First-principles data

compound, system, functional, remark, average reaction energy from zero to this coverage [eV], average reaction energy from 1.6 per nm² to this coverage [eV]
"Ge(100)-(2×1), with one H on each dimer atom, after replacing 3.1 H per nm² by Br", "reaction H(surface) + HBr(g) → Br(surface) + H2(g), 1.28 nm² cell", RPBE//r2SCAN+rVV10, r2SCAN+rVV10 missed its lab check on metals, -0.68, -0.63